[r²SCAN shifted to the HSE06 gap] cubic Ba2CaWO6: refractive index at long wavelengths = 2.05, electronic permittivity = 4.20, refractive index at 589 nm = 2.10, Abbe number = 28, onset of direct absorption at 1 per μm = 4.68 eV, computed onset above band gap = 0.41 eV